Computed values

- ordered Mg0.5Hg0.5Se [P-4m2, no. 115], +2.4% biaxial strain parallel to (001): PET-OMat-S (machine-learned potential) energy relative to the unstrained cell 4.032 meV/atom, mean in-plane stress, positive in tension 0.935 GPa
- ordered Mg0.25Cd0.75Te [P3m1, no. 156], +2% [1-100] uniaxial strain, lateral dimensions fixed: GGA-PBEsol energy relative to the unstrained cell 2.439 meV/atom, uniaxial stress, positive in tension 1.140 GPa